DFT results

reaction Rh(C2H4)2(acac)* → Rh(C2H4)(acac)* + C2H4* on Rh(111) precovered with 15.9 Zn per nm², 1.57 nm² cell, acac: acetylacetonate / optB88-vdW//rev-vdW-DF2 (remark: the same calculation in rev-vdW-DF2 missed its lab check on clean surfaces' barriers) / reaction barrier measured from the adsorbed reactant: 0.67 eV / E_TS − E(gas-phase reactant): -0.36 eV
the reaction CH3OH* → CH3* + OH* on Mo(110) precovered with 8.9 Cl per nm², 1.12 nm² cell / RPBE//rev-vdW-DF2 (remark: the layer rearranges into a higher form than its reference, and a lower one may exist; the reactant is unbound in this method, so this means little) / reaction barrier measured from the adsorbed reactant: 2.30 eV
reaction Ru(cymene)(tmm)* → Ru(cyclo[C(CH(CH3)2)CHCHC(CH2)CHCH])(tmm)* + H* on Ru(0001) precovered with 5.0 O per nm², 1.59 nm² cell, cymene: p-cymene, tmm: trimethylenemethane / rev-vdW-DF2 (remark: this method missed its lab check on clean surfaces' barriers) / reaction barrier measured from the adsorbed reactant: 0.51 eV / transition-state destabilisation relative to the clean surface, both energies referenced to the gas (positive = less stable): 0.44 eV
reaction Ni(iPr-amd)2* → Ni(CH₃CH(CH₂)NC(CH₃)NCH(CH₃)CH₃)(iPr-amd)* + H* on Al/Ni-terminated NiAl(110) precovered with 2.4 CH₃ per nm², 1.64 nm² cell, iPr-amd: N,N'-diisopropylacetamidinate / RPBE//rev-vdW-DF2 (remark: DFT didn't follow the whole path; the reactant is unbound in this method, so this means little) / reaction barrier measured from the adsorbed reactant: 1.17 eV
dissociation of adsorbed CH₃CH(CH₂)CH₃ into adsorbed CH₃C(CH₂)CH₃ and H on the Al/Ru-terminated RuAl(110) surface / RPBE//rev-vdW-DF2 / reaction barrier measured from the adsorbed reactant: 0.13 eV
dissociation of adsorbed Hf(NH₃)I into adsorbed Hf(NH₂)I and H on the Hf/N-terminated HfN(100) surface / optB88-vdW//rev-vdW-DF2 (remark: the same calculation in rev-vdW-DF2 missed its lab check; the barrier may be too low, as DFT didn't follow the whole path) / reaction barrier measured from the adsorbed reactant: 0.40 eV
the reaction HI* → H* + I* on Ir(111) precovered with 7.8 Cl per nm², 1.03 nm² cell / r2SCAN+rVV10//rev-vdW-DF2 (remark: the same calculation in rev-vdW-DF2 missed its lab check on clean surfaces' barriers; the layer rearranges into a higher form than its reference, and a lower one may exist; the search may have missed a lower arrangement of the layer) / reaction barrier measured from the adsorbed reactant: 0.31 eV / reverse E_a relative to isolated adsorbed products: 1.10 eV
the reaction Nb(CH3)3Cl2* → Nb(CH3)3Cl* + Cl* on Si-terminated NbSi2(10-12) precovered with 3.3 N(CH3)2 per nm², 1.53 nm² cell / r2SCAN+rVV10//rev-vdW-DF2 (remark: the same calculation in rev-vdW-DF2 missed its lab check on clean surfaces' barriers; the layer rearranges into a higher form than its reference, and a lower one may exist; the surface itself rearranges; the search may have missed a lower arrangement of the layer) / reaction barrier measured from the adsorbed reactant: 0.30 eV
reaction SiH3N(CH3)2* → N(CH3)2* + SiH3* on Ni-terminated δ-Ni2Si(100) (axes b < a < c) precovered with 22.9 Ni per nm², 1.05 nm² of surface per periodic cell / optB88-vdW//rev-vdW-DF2 (remark: the same calculation in rev-vdW-DF2 missed its lab check on clean surfaces' barriers; a pose with a barely broken bond is lower; an adsorbed state may be short-lived; it may split as it lands) / reaction barrier measured from the adsorbed reactant: 1.24 eV
reaction Si2H6* → 2 SiH3* on Ru/Si-terminated CsCl-type RuSi(110) precovered with 2.1 tmm per nm², 0.97 nm² cell, tmm: trimethylenemethane / rev-vdW-DF2 (remark: this method missed its lab check on clean surfaces' barriers; an adsorbate has partly split; it may split as it lands) / reaction barrier measured from the adsorbed reactant: 0.87 eV
reaction ScCp2Cl* → ScCpCl* + (Cp)* on Al/Sc-terminated Al3Sc(111) precovered with 10.3 Sc per nm², 2.03 nm² of surface per periodic cell / optB88-vdW//rev-vdW-DF2 (remark: the same calculation in rev-vdW-DF2 missed its lab check on clean surfaces' barriers; the program warned about an electronic state; an adsorbed state may be short-lived; it may split as it lands; DFT didn't follow the whole path) / reaction barrier measured from the adsorbed reactant: 0.42 eV
Al(CH₃)₂Cl* → Al(CH₃)Cl* + CH₃* on θ-CuAl₂(001) (Al-terminated) with 2.2 dmap/nm² preadsorbed, 1.83 nm² cell, dmap: 1-dimethylamino-2-propoxide / optB88-vdW//rev-vdW-DF2 (remark: the same calculation in rev-vdW-DF2 missed its lab check on clean surfaces' barriers; the surface itself rearranges; the layer rearranges into a higher form than its reference, and a lower one may exist; getting through the layer probably has a higher barrier) / reaction barrier measured from the adsorbed reactant: 0.70 eV / E_TS − E(gas-phase reactant): -0.79 eV
reaction Ni(acac)2* → Ni(acac)* + acac* on Ni/Si-terminated NiSi(111) precovered with 7.8 Ni per nm², 1.54 nm² cell, acac: acetylacetonate / optB88-vdW//rev-vdW-DF2 (remark: the same calculation in rev-vdW-DF2 missed its lab check on clean surfaces' barriers; the surface itself rearranges; DFT didn't follow the whole path) / reaction barrier measured from the adsorbed reactant: 0.77 eV / E_TS − E(gas-phase reactant): -2.21 eV
reaction Co(tmeda)(C2H4)Cl* → Co(tmeda)Cl* + C2H4* on Co(0001), tmeda: tetramethylethylenediamine / rev-vdW-DF2 (remark: this method missed its lab check; a bond is so stretched that an adsorbate may be little more than its pieces; only an estimate, as no saddle converged) / reaction barrier measured from the adsorbed reactant: 0.09 eV
reaction Cu(CH₃N(CH₃)CH₂C(CH₃)O)* → Cu* + CH₃N(CH₃)CH₂C(CH₃)O* on Al/Cu-terminated η2-CuAl(001) (axes b < c < a) / rev-vdW-DF2 (remark: this method missed its lab check; the saddle has no imaginary mode on a rigid slab) / reaction barrier measured from the adsorbed reactant: 0.62 eV
the reaction Mo(CH3C(CH2)(CH3)N)((CH3)3CN)(N(CH3)2)2* → Mo((CH3)3CN)(N(CH3)2)2* + CH3C(CH2)(CH3)N* on Mo/Si-terminated tetragonal MoSi2(110) / optB88-vdW//rev-vdW-DF2 (remark: the same calculation in rev-vdW-DF2 missed its lab check; the barrier may be too low, as DFT didn't follow the whole path) / reaction barrier measured from the adsorbed reactant: 0.45 eV